Compound	Symmetry	Functional	net spin moment [Bohr magnetons per atom]
cubic HfFeIrGa	F$\bar{4}$3m, cubic	r²SCAN	0.00
Mn3Al2B2	Cmmm	r²SCAN	0.00